Calculated properties

Within PBEsol ΔSCF on r²SCAN+rVV10 geometries, a surface Hf atom (bonded to 6 O, and to O of the adsorbate; 3.3 Å below the adsorbate-free surface's top heavy atom) beside intact adsorbed CF3COOH on amorphous HfO2 with 6.7 OH per nm² (coverage 0.84 per nm²) (remark: its lab check passed, but had no case like this; one small patch, and a learned potential made the glass; its calibration, in a metal, may not carry over; at best metastable, as a reacted form is lower; a bond of the surface opens; less sure for a transition metal in a compound) is found to have a Hf 4f7/2 core-level binding energy (CLBE, from the surface's pre-adsorption vacuum level, aligned to one measured peak) of 20.33 eV.

A Hf atom (in Cl2H2HfN; bonded to N and 2 Cl, and to 2 O of the surface) of the adsorbed product of the step O-HfCl3* + NH3 → O-HfCl2(NH2)* + HCl (earlier: HfCl4 binds at O-H and loses Cl as HCl) on SiO2(101) (α-cristobalite, single SiOH: 4.9 nm⁻²) (surface coverage 0.61 nm⁻²) was studied in r²SCAN ΔSCF on r²SCAN+rVV10 geometries (remark: its lab check passed, but had no case like this; its calibration, in a metal, may not carry over; the product may have lower forms; less sure for a transition metal in a compound), where its Hf 4f7/2 core-level binding energy (CLBE, from the surface's pre-adsorption vacuum level, aligned to one measured peak) equals 22.98 eV.